First-principles data

formula & symmetry & theory & remark & excess enthalpy over a mechanical mixture of C2/m La2NSeF and C2/m Lu2NSeF [meV per atom] \\
\hline
F2La3LuN2Se2 & Cm & HSE12 & doubtful: it includes the strain energy of another functional's geometry & 46.49 \\